At the r2SCAN+D3(BJ)+SOC level, As1 Ba4 Bi1 O8 [Cmmm, orthorhombic] (uniaxially strained by +0.75% along [100]) shows an energy difference ΔE with respect to the unstrained lattice of 0.386 meV per atom and a uniaxial tensile stress (negative in compression) of 0.991 GPa. At the r2SCAN+D3(BJ) level, Cs1 H1 O1 [Cmc2₁, orthorhombic] (under biaxial strain of -3% in the (001) plane) shows an energy difference ΔE with respect to the unstrained lattice of 3.645 meV per atom and an average in-plane stress (tensile positive) of -1.143 GPa.